DFT results

pristine Mo(110), surface Mo atom (bonded to 10 Mo, and to 4 C of the adsorbate; 0.2 Å above the adsorbate-free surface's top heavy atom) beside intact adsorbed CpH, adsorption density 0.89 nm⁻²
functional: PBEsol ΔSCF on r2SCAN+rVV10 geometries
remark: its lab check passed, but had no case like this
Mo 3d5/2 core-level binding energy (CLBE, Fermi-level reference, aligned to one measured peak): 228.00 eV
Mo 3d5/2 CLS relative to the substrate component: 0.10 eV

pristine Co(0001), Mo atom (in ClMoO2; bonded to 2 O and Cl, and to Co of the surface) of the adsorbed product of the step MoO2Cl2 → MoO2Cl* + Cl*, adsorption density 1.19 nm⁻²
functional: r2SCAN ΔSCF on r2SCAN+rVV10 geometries
remark: its lab check passed, but had no case like this; its calibration, in a metal, may not carry over; the product may have lower forms; less sure for a transition metal in a compound
Mo 3d5/2 core-level binding energy (CLBE, Fermi-level reference, aligned to one measured peak): 229.28 eV